Simulation summary

With CCSD(T)//PBE0-D3(BJ), we obtain for the gas-phase reaction Ca(dmp)2 → Ca(dmp) + dmp (dmp: 3-dimethylaminopropyl) (remark: not checked against measurements) an enthalpy of bond dissociation at 298 K of 287.1 kJ mol⁻¹.

Calculations on the gas-phase reaction SiF3(OSiH3) → SiF2(OSiH3) + F with PBE0-D3(BJ) yield an enthalpy of bond dissociation at 298 K of 657.2 kJ mol⁻¹ and a reaction entropy ΔS$_{r}$ (298 K, 1 bar) of 146 J/(mol K).

Calculations on the gas-phase reaction InH2(hmds) → InH2 + hmds (hmds: bis(trimethylsilyl)amido) with ωB97M-V//PBE0-D3(BJ) (remark: not checked against measurements) yield an enthalpy of bond dissociation at 298 K of 346.0 kJ mol⁻¹, a Gibbs free energy change of the reaction at 298 K and 1 bar of 291 kJ mol⁻¹, a Gibbs free energy change of the reaction at 500 K and 1 bar of 253 kJ mol⁻¹ and a Gibbs free energy change of the reaction at 700 K and 1 bar of 217 kJ mol⁻¹.

With r2SCAN-D4//PBE0-D3(BJ), we obtain for the gas-phase reaction MgCp2(NMe3) → MgCp2 + NMe3 (remark: not checked against measurements) an enthalpy of bond dissociation at 298 K of 14.4 kJ mol⁻¹.